Computed values

Within PBEsol on HSE06 geometries, C on O's site next to Ga on Zr's site in monoclinic ZrO2 in P21/c (charge +2, spin 1/2, on the O site with 3 Zr at a mean 2.09 Å, about C1 symmetry, nucleus: Zr with 6 O at 2.02 to 2.28 Å and 1 C at 2.68 Å, 2.68 Å from the atom with the most spin) is found to have a ⁹¹Zr nuclear quadrupole coupling constant (NQCC) of -58.0 MHz and a ∫(ρ↑ − ρ↓) dV over the atom's Voronoi cell of 0.159 electrons.